Relaxed structures from a DFT study of SOCl2 adsorbed on Si(111), with one H on each top Si atom

They can include metastable forms and reference structures, such as a clean host or a free molecule. Learned potentials proposed many of the starting structures, and made any amorphous part.

A slab (Cl2H18OSSi54), relaxed in r2SCAN+rVV10 with the first 27 atoms held:
76
Lattice="11.531 0 0 -5.7655 9.9862 0 0 0 31" pbc="T T F"
H 1.922 1.11 5
H 5.766 1.11 5
H 9.609 1.11 5
H 0 4.438 5
H 3.844 4.438 5
H 7.687 4.438 5
H -1.922 7.767 5
H 1.922 7.767 5
H 5.766 7.767 5
Si 1.922 1.11 6.496
Si 5.766 1.11 6.496
Si 9.609 1.11 6.496
Si 0 4.438 6.496
Si 3.844 4.438 6.496
Si 7.687 4.438 6.496
Si -1.922 7.767 6.496
Si 1.922 7.767 6.496
Si 5.766 7.767 6.496
Si 0 0 7.28
Si 3.844 0 7.28
Si 7.687 0 7.28
Si -1.922 3.329 7.28
Si 1.922 3.329 7.28
Si 5.766 3.329 7.28
Si -3.844 6.657 7.28
Si 0 6.657 7.28
Si 3.844 6.657 7.28
Si 0.002 0 9.629
Si 3.843 0 9.63
Si 7.687 -0.001 9.623
Si -1.92 3.329 9.629
Si 1.923 3.329 9.629
Si 5.765 3.33 9.629
Si -3.842 6.657 9.632
Si 0 6.655 9.63
Si 3.845 6.655 9.629
Si 0.002 2.219 10.417
Si 3.844 2.219 10.418
Si 7.689 2.217 10.406
Si -1.921 5.547 10.423
Si 1.923 5.547 10.418
Si 5.768 5.548 10.422
Si -3.843 8.876 10.423
Si 0.002 8.877 10.408
Si 3.843 8.877 10.406
Si 0.002 2.219 12.768
Si 3.845 2.219 12.77
Si 7.688 2.208 12.754
Si -1.916 5.546 12.779
Si 1.924 5.546 12.77
Si 5.764 5.545 12.777
Si -3.841 8.879 12.779
Si 0.007 8.879 12.754
Si 3.836 8.88 12.754
Si 1.924 1.113 13.538
Si 5.767 1.107 13.527
Si 9.611 1.109 13.527
Si 0.006 4.435 13.538
Si 3.844 4.436 13.539
Si 7.69 4.423 13.516
Si -1.909 7.772 13.522
Si 1.923 7.766 13.528
Si 5.755 7.774 13.516
H 1.923 1.119 15.032
H 5.776 1.103 15.022
H 9.604 1.104 15.022
H 0.012 4.43 15.032
H 3.844 4.436 15.034
H 7.689 4.362 15.011
H -1.862 7.799 15.015
H 1.923 7.776 15.023
H 5.704 7.803 15.011
S 7.572 6.583 16.585
O 6.467 5.947 17.249
Cl -2.193 5.772 17.378
Cl -3.776 8.519 17.375

A slab (Cl2H18OSSi54), relaxed in r2SCAN+rVV10 with the first 27 atoms held:
76
Lattice="11.531 0 0 -5.7655 9.9862 0 0 0 31" pbc="T T F"
H 1.922 1.11 5
H 5.766 1.11 5
H 9.609 1.11 5
H 0 4.438 5
H 3.844 4.438 5
H 7.687 4.438 5
H -1.922 7.767 5
H 1.922 7.767 5
H 5.766 7.767 5
Si 1.922 1.11 6.496
Si 5.766 1.11 6.496
Si 9.609 1.11 6.496
Si 0 4.438 6.496
Si 3.844 4.438 6.496
Si 7.687 4.438 6.496
Si -1.922 7.767 6.496
Si 1.922 7.767 6.496
Si 5.766 7.767 6.496
Si 0 0 7.28
Si 3.844 0 7.28
Si 7.687 0 7.28
Si -1.922 3.329 7.28
Si 1.922 3.329 7.28
Si 5.766 3.329 7.28
Si -3.844 6.657 7.28
Si 0 6.657 7.28
Si 3.844 6.657 7.28
Si 0.002 0 9.627
Si 3.843 0.002 9.629
Si 7.688 0 9.629
Si -1.921 3.327 9.629
Si 1.923 3.33 9.632
Si 5.764 3.327 9.63
Si -3.843 6.655 9.626
Si 0.002 6.657 9.63
Si 3.843 6.656 9.63
Si 0.002 2.217 10.416
Si 3.843 2.219 10.424
Si 7.688 2.219 10.416
Si -1.921 5.547 10.412
Si 1.923 5.548 10.427
Si 5.767 5.547 10.413
Si -3.842 8.873 10.41
Si 0 8.877 10.413
Si 3.846 8.877 10.412
Si 0.004 2.215 12.767
Si 3.841 2.219 12.779
Si 7.688 2.218 12.768
Si -1.921 5.546 12.761
Si 1.924 5.548 12.784
Si 5.766 5.546 12.763
Si -3.841 8.873 12.759
Si -0.001 8.879 12.764
Si 3.848 8.878 12.762
Si 1.921 1.099 13.533
Si 5.766 1.109 13.531
Si 9.612 1.109 13.529
Si -0.003 4.433 13.525
Si 3.85 4.44 13.54
Si 7.689 4.439 13.526
Si -1.92 7.764 13.525
Si 1.924 7.776 13.524
Si 5.769 7.765 13.524
H 1.912 1.066 15.025
H 5.771 1.103 15.028
H 9.612 1.106 15.025
H -0.035 4.427 15.017
H 7.691 4.441 15.023
H 3.877 4.452 15.033
H -1.921 7.764 15.022
H 1.928 7.811 15.02
H 5.77 7.766 15.02
O 2.091 3.13 16.784
Cl 1.499 5.911 17.199
Cl -0.528 3.576 17.89
S 1.537 3.922 17.85

A slab (Cl2H18OSSi54), relaxed in r2SCAN+rVV10 with the first 27 atoms held:
76
Lattice="11.531 0 0 -5.7655 9.9862 0 0 0 31" pbc="T T F"
H 1.922 1.11 5
H 5.766 1.11 5
H 9.609 1.11 5
H 0 4.438 5
H 3.844 4.438 5
H 7.687 4.438 5
H -1.922 7.767 5
H 1.922 7.767 5
H 5.766 7.767 5
Si 1.922 1.11 6.496
Si 5.766 1.11 6.496
Si 9.609 1.11 6.496
Si 0 4.438 6.496
Si 3.844 4.438 6.496
Si 7.687 4.438 6.496
Si -1.922 7.767 6.496
Si 1.922 7.767 6.496
Si 5.766 7.767 6.496
Si 0 0 7.28
Si 3.844 0 7.28
Si 7.687 0 7.28
Si -1.922 3.329 7.28
Si 1.922 3.329 7.28
Si 5.766 3.329 7.28
Si -3.844 6.657 7.28
Si 0 6.657 7.28
Si 3.844 6.657 7.28
Si -0.007 0.011 9.628
Si 7.694 0.011 9.626
Si -1.922 3.339 9.63
Si 1.927 3.333 9.634
Si 5.76 3.328 9.633
Si 0.024 6.635 9.643
Si 7.663 6.634 9.645
Si 3.845 6.668 9.649
Si -1.925 9.936 9.581
Si 3.843 2.156 10.317
Si 0.001 2.232 10.418
Si 7.688 2.232 10.419
Si -1.921 5.556 10.425
Si -3.851 8.87 10.377
Si 0.005 8.872 10.366
Si 3.843 8.891 10.438
Si 1.958 5.54 10.491
Si 5.731 5.534 10.489
Si 3.848 2.131 12.631
Si -3.816 8.943 12.706
Si -0.028 8.941 12.689
Si 0 2.266 12.771
Si 7.694 2.264 12.771
H 3.847 3.624 12.81
Si -1.917 5.588 12.777
Si 3.841 8.918 12.796
Si 1.896 5.638 12.879
Si 5.799 5.628 12.874
Si 5.771 1.145 13.499
Si 1.924 1.152 13.507
Si 9.614 1.155 13.541
Si -1.918 7.823 13.502
Si 1.853 7.893 13.541
Si 5.826 7.879 13.524
Si -0.012 4.472 13.579
Si 7.711 4.471 13.576
Si 3.848 5.144 14.124
H 1.97 1.107 14.997
H 5.726 1.079 14.987
H 9.613 1.165 15.036
H -1.91 7.857 14.996
H 5.949 7.941 15.006
H 1.707 8.011 15.017
H -0.057 4.437 15.072
H 7.754 4.439 15.069
O 3.693 6.398 15.248
Cl 3.947 3.574 15.514
S 4.374 6.436 16.751
Cl 4.159 8.406 17.158

A slab (H18Si54), relaxed in r2SCAN+rVV10 with the first 27 atoms held:
72
Lattice="11.531 0 0 -5.7655 9.9862 0 0 0 27" pbc="T T F"
H 1.922 1.11 5
H 5.766 1.11 5
H 9.609 1.11 5
H 0 4.438 5
H 3.844 4.438 5
H 7.687 4.438 5
H -1.922 7.767 5
H 1.922 7.767 5
H 5.766 7.767 5
Si 1.922 1.11 6.496
Si 5.766 1.11 6.496
Si 9.609 1.11 6.496
Si 0 4.438 6.496
Si 3.844 4.438 6.496
Si 7.687 4.438 6.496
Si -1.922 7.767 6.496
Si 1.922 7.767 6.496
Si 5.766 7.767 6.496
Si 0 0 7.28
Si 3.844 0 7.28
Si 7.687 0 7.28
Si -1.922 3.329 7.28
Si 1.922 3.329 7.28
Si 5.766 3.329 7.28
Si -3.844 6.657 7.28
Si 0 6.657 7.28
Si 3.844 6.657 7.28
Si 0.001 0 9.63
Si 7.688 0 9.63
Si -1.921 3.329 9.63
Si 1.927 3.332 9.644
Si 5.761 3.331 9.644
Si -3.829 6.666 9.613
Si -0.014 6.666 9.613
Si 3.844 6.652 9.644
Si -1.922 9.97 9.613
Si 0.003 2.22 10.412
Si 3.845 2.173 10.423
Si 7.686 2.22 10.412
Si -1.921 5.549 10.411
Si 1.882 5.571 10.423
Si 5.806 5.571 10.423
Si -3.841 8.876 10.411
Si 0 8.876 10.411
Si 3.845 8.874 10.412
H 3.847 4.436 11.361
Si 3.845 2.115 12.786
Si 0 2.218 12.765
Si 7.69 2.218 12.764
Si -1.921 5.549 12.765
Si 1.832 5.6 12.786
Si 5.857 5.599 12.787
Si -3.841 8.876 12.766
Si 0 8.876 12.765
Si 3.845 8.877 12.765
Si 3.845 4.438 12.868
Si 9.611 1.109 13.529
Si -1.92 7.766 13.534
Si 1.9 1.09 13.559
Si 5.791 1.09 13.558
Si -0.027 4.427 13.558
Si 7.717 4.426 13.558
Si 1.918 7.796 13.558
Si 5.772 7.796 13.559
H 9.611 1.109 15.025
H -1.92 7.766 15.029
H 1.879 1.078 15.054
H 5.813 1.078 15.053
H -0.048 4.415 15.054
H 7.739 4.413 15.053
H 1.918 7.821 15.053
H 5.772 7.821 15.054
